Computed values

isolated C atom on pristine Pnma-NiSi(010) (b < a, c)
functional: rev-vdW-DF2
remark: the same calculation in r2SCAN+rVV10 missed its lab check on barriers; the thin slab distorts; the surface is metastable, as it has a lower form
hopping diffusion barrier in the second easiest direction: 1.713 eV

Zr adatom on Al(110)
functional: PBEsol
remark: the same calculation in r2SCAN+rVV10 missed its lab check on barriers; the adatom is metastable, as it's lower once it enters or rearranges the surface
hopping diffusion barrier in the second easiest direction: 2.078 eV
barrier for exchange with a surface atom: 0.070 eV

a single N adatom on Mo(211)
functional: r²SCAN+rVV10
remark: this method missed its lab check on barriers; the program warned about an electronic state; the slab's magnetism may be an artefact
hopping diffusion barrier in the second easiest direction: 1.110 eV